Calculated properties

| compound | symmetry | system | method | remark | WF [eV] |
|---|---|---|---|---|---|
| Ta-Rh compound TaRh2 | - | slab model of the (001) surface, thickness ≈ 12 Å, Co substituted for the outermost Rh | r2SCAN meta-GGA | - | 3.9 |
| Mg-Zr-Pd compound MgZrPd2 | Fm-3m, cubic | (110) surface, t_film = 9.2 Å | rVV10 | - | 4.1 |
| Mg-Y-Ir-Zn compound MgY3Ir3Zn2 | Amm2, orthorhombic | (010) surface, t_film = 6.1 Å | SG4 | - | 3.0 |
| Ca4PtAu | C2/c | (001) surface, 8.2 Å film | DFT (PBEsol) | - | 3.0 |
| CuNb2Se6 | - | sheet | r2SCAN meta-GGA | - | 5.2 |
| scandium chromium arsenide (ScCrAs2) | R-3m, rhombohedral | (11-20) surface, t_film = 3.8 Å | HSE06 hybrid DFT | - | 4.4 |
| Ta-Nb-W compound TaNbW6 | Imm2, orthorhombic | (100) surface, t_film = 7.9 Å | DFT (PBEsol) | - | 4.3 |
| Mg-Pd-Zn compound Mg4PdZn2 | - | slab model of the (0001) surface, thickness: approx. 7 Å, indexing: ordered cell, substitution: Li for outermost Mg | BEEF-vdW | - | 3.3 |
| La-Rh-Ga compound La3Rh4Ga2 | C2/m, monoclinic | (010) surface, t_film = 8.4 Å | DFT (PBEsol) | - | 3.4 |
| zirconium tantalum molybdenum carbide (Zr2Ta2MoC5) | Imm2, orthorhombic | (010) surface, t_film = 9.0 Å | HSE06 hybrid DFT | - | 3.4 |
| calcium nickel antimonide (CaNiSb2) | P4/nmm, tetragonal | (100) surface, t_film = 6.5 Å | r2SCAN+rVV10 | - | 3.8 |
| V-Ni compound V2Ni3 | Cmcm, orthorhombic | (100) surface, t_film = 19.0 Å | HSE06 hybrid DFT | doubtful | 4.1 |
| calcium manganese gallium germanide (Ca3MnGa3Ge2) | - | slab model of the (10-10) surface, thickness: approx. 12 Å, indexing: ordered cell, substitution: Y for outermost Ca | DFT (PBEsol) | - | 3.3 |
| Ti-Pd-In-Bi compound Ti2Pd2InBi | I-42d, tetragonal | (110) surface, t_film = 6.6 Å | WC | - | 3.9 |
| Mg-La-Co compound Mg3La4Co2 | P2/m, monoclinic | (110) surface, t_film = 9.9 Å | HSE03 | - | 2.8 |
| Sc-Hf-Zn compound ScHf4Zn5 | P4/mmm, tetragonal | (110) surface, t_film = 9.2 Å | r2SCAN meta-GGA | - | 4.2 |
| Ti6C2N | P4_2/mnm, tetragonal | (100) surface, t_film = 9.9 Å | HSE06 hybrid DFT | - | 2.9 |
| Mg2Pt4Pd2B | - | (101) film, about 9 Å thick ({111} on the underlying cubic axes) | HSE06 hybrid DFT | - | 5.0 |
| La2SbO2 | I4/mmm | (101) surface, 11.5 Å film | HSE12s+SOC | doubtful | 2.0 |
| WMoGe2 | - | (11-20) film, about 10 Å thick, with As for the outermost Ge | DFT-LDA | - | 4.5 |
| HfZrCN | I-4m2, tetragonal | (100) surface, t_film = 6.9 Å | r2SCAN+SOC | - | 2.8 |
| Hf-Cu-Al compound HfCu2Al | P6_3/mmc, hexagonal | (10-10) surface, t_film = 7.2 Å | HSE06 hybrid DFT | - | 3.9 |
| Ru-Ni-Al compound Ru2NiAl2 | I4mm, tetragonal | (110) surface, t_film = 8.3 Å | r2SCAN meta-GGA | - | 4.9 |
| In-Au-Sn compound InAu3Sn3 | R-3, rhombohedral | (0001) surface, t_film = 11.9 Å | DFT-LDA | - | 4.4 |